First-principles data

Formula	Symmetry	Method	Result
Co2 Pd1	I4/mmm, #139	r²SCAN	interband ε2 (0.5 eV) 50; interband ε2 (0.75 eV) 54; interband ε2 (1 eV) 43; interband ε2 (1.25 eV) 37; interband ε2 (1.5 eV) 36; interband ε2 (2 eV) 23
Nb1 Ti1 V1 W1	F-43m, #216	r²SCAN	interband ε2 (0.5 eV) 79; interband ε2 (0.75 eV) 48; interband ε2 (1 eV) 39; interband ε2 (1.25 eV) 30; interband ε2 (1.5 eV) 27; interband ε2 (2 eV) 22
As1 Mg3 Pd4	R-3m, #166	r²SCAN	interband ε2 (3 eV) 11; interband ε2 (5 eV) 6.7
Ga5 Ir2 Y1	Immm, #71	r²SCAN	interband ε2 (0.5 eV) 45; interband ε2 (0.75 eV) 37; interband ε2 (1 eV) 38; interband ε2 (1.25 eV) 30; interband ε2 (1.5 eV) 21; interband ε2 (2 eV) 20
B2 W1 Zr1	Amm2, #38	r²SCAN	interband ε2 (0.5 eV) 40; interband ε2 (0.75 eV) 46; interband ε2 (1 eV) 43; interband ε2 (1.25 eV) 34; interband ε2 (1.5 eV) 32; interband ε2 (2 eV) 22
Au1 Nb2	I4/mmm, #139	r²SCAN	interband ε2 (3 eV) 16; interband ε2 (5 eV) 10
CaGaGe	Pnma	r²SCAN	interband ε2 (0.5 eV) 27; interband ε2 (0.75 eV) 28; interband ε2 (1 eV) 20; interband ε2 (1.25 eV) 25; interband ε2 (1.5 eV) 25; interband ε2 (2 eV) 19
Co2 Fe1 Gd2	Immm, #71	r²SCAN	interband ε2 (0.5 eV) 50; interband ε2 (0.75 eV) 47; interband ε2 (1 eV) 34; interband ε2 (1.25 eV) 25; interband ε2 (1.5 eV) 24; interband ε2 (2 eV) 18
Al7 Ca2 Mg12	P-3, #147	r²SCAN	interband ε2 (3 eV) 8.7; interband ε2 (5 eV) 1.7
Ag6 Y1 Zr1	Pmm2, #25	r²SCAN	interband ε2 (3 eV) 9.1; interband ε2 (5 eV) 8.2
Ba1 Bi2 O1 Sc2	P4/mmm, #123	r2SCAN+rVV10	interband ε2 (3 eV) 12; interband ε2 (5 eV) 9.1
Ca2NiAs2	C2/m	r²SCAN	interband ε2 (0.5 eV) 13; interband ε2 (0.75 eV) 9.5; interband ε2 (1 eV) 5.9; interband ε2 (1.25 eV) 6.6; interband ε2 (1.5 eV) 11; interband ε2 (2 eV) 12
Ge1 Rh2 Zn1	Fm-3m, #225	r²SCAN	interband ε2 (0.5 eV) 9.1; interband ε2 (0.75 eV) 17; interband ε2 (1 eV) 23; interband ε2 (1.25 eV) 22; interband ε2 (1.5 eV) 17; interband ε2 (2 eV) 17
Ag4 Se1	I4/m, #87	r²SCAN	interband ε2 (3 eV) 12; interband ε2 (5 eV) 5.9
Au1 In1	P6_3/mmc, #194	r²SCAN	interband ε2 (3 eV) 6.3; interband ε2 (5 eV) 3.3
Ir1 La2 Mg4 Pd1	Amm2, #38	r²SCAN	interband ε2 (0.5 eV) 63; interband ε2 (0.75 eV) 47; interband ε2 (1 eV) 28; interband ε2 (1.25 eV) 25; interband ε2 (1.5 eV) 23; interband ε2 (2 eV) 18
C1 O2 Sc3	Immm, #71	r²SCAN	interband ε2 (0.5 eV) 11; interband ε2 (0.75 eV) 2.7; interband ε2 (1 eV) 1.1; interband ε2 (1.25 eV) 0.56; interband ε2 (1.5 eV) 0.33; interband ε2 (2 eV) 0.89
C6 Hf5 Sc1	C2/m, #12	r²SCAN	interband ε2 (3 eV) 8.1; interband ε2 (5 eV) 7.1
Ga2 In1 Sr2	C2/m, #12	r²SCAN	interband ε2 (3 eV) 13; interband ε2 (5 eV) 4.3
BaNi3As2	C2/m	r²SCAN	interband ε2 (3 eV) 7.1; interband ε2 (5 eV) 6.2
Nb2AlB6	P6/mmm	r²SCAN	interband ε2 (0.5 eV) 57; interband ε2 (0.75 eV) 51; interband ε2 (1 eV) 26; interband ε2 (1.25 eV) 21; interband ε2 (1.5 eV) 24; interband ε2 (2 eV) 23
LaPtGe3	I4mm	r²SCAN	interband ε2 (3 eV) 21; interband ε2 (5 eV) 6.7
Pt1 Sc2 Si1	Amm2, #38	r²SCAN	interband ε2 (0.5 eV) 14; interband ε2 (0.75 eV) 27; interband ε2 (1 eV) 39; interband ε2 (1.25 eV) 30; interband ε2 (1.5 eV) 20; interband ε2 (2 eV) 20
Ag5 Al1	Cm, #8	r²SCAN	interband ε2 (3 eV) 4.8; interband ε2 (5 eV) 3.9
ordered Mg3In0.25Ga0.75	P4/mmm, #123	r²SCAN	interband ε2 (0.5 eV) 56; interband ε2 (0.75 eV) 31; interband ε2 (1 eV) 38; interband ε2 (1.25 eV) 49; interband ε2 (1.5 eV) 39; interband ε2 (2 eV) 17
V2IrSi2	P4/mbm	r²SCAN	interband ε2 (3 eV) 16; interband ε2 (5 eV) 9.1
Au1 Sb1 Sn4	Cmcm, #63	r²SCAN	interband ε2 (3 eV) 11; interband ε2 (5 eV) 3.9
LaPdCu	C2/m	r²SCAN	interband ε2 (3 eV) 14; interband ε2 (5 eV) 6.6
Au1 Ba2 Ga7	P4mm, #99	r²SCAN	interband ε2 (0.5 eV) 79; interband ε2 (0.75 eV) 39; interband ε2 (1 eV) 29; interband ε2 (1.25 eV) 20; interband ε2 (1.5 eV) 23; interband ε2 (2 eV) 21
Mn	P4_132, #213	r²SCAN	interband ε2 (0.5 eV) 61; interband ε2 (0.75 eV) 49; interband ε2 (1 eV) 40; interband ε2 (1.25 eV) 33; interband ε2 (1.5 eV) 29; interband ε2 (2 eV) 23
Ti4ZnC2As	P-6m2	r²SCAN	interband ε2 (3 eV) 15; interband ε2 (5 eV) 12
Ag2 Au1 In1 Sr1	Imm2, #44	r²SCAN	interband ε2 (0.5 eV) 74; interband ε2 (0.75 eV) 52; interband ε2 (1 eV) 37; interband ε2 (1.25 eV) 24; interband ε2 (1.5 eV) 24; interband ε2 (2 eV) 9.6